Computed values

According to rev-vdW-DF2, Co substituted for one N atom 4.3 Å below the TiN(100) surface (remark: a lower state may have been missed; a lower magnetic state may have been missed) has a Δz of Co from the topmost clean-surface atoms (positive outward) of -4.22 Å, a deviation of the cobalt atom from the regular lattice position of 0.08 Å, a shortest Co–Ti distance of 2.22 Å, a Co Bader charge of -1.18 e and a largest shift in a host atom's position of 0.23 Å.
At the rev-vdW-DF2 level, Co in place of one Cu atom 3.6 Å below the Cu(100) surface (remark: a lower magnetic state may have been missed) shows a Δz of Co from the topmost clean-surface atoms (positive outward) of -3.58 Å, a deviation of the cobalt atom from the regular lattice position of 0.03 Å, a shortest Co–Cu distance of 2.52 Å, a Co Bader charge of -0.01 e and a largest shift in a host atom's position of 0.02 Å.